Simulation summary

With HSE06, we obtain for a neutral Cu vacancy (V_{Cu}) in KCu₄S₃ (#123) (32-atom host supercell, chemical potentials taken from the elemental phases) (remark: doubtful: it includes the strain energy of another functional's geometry) a formation energy of 0.98 eV.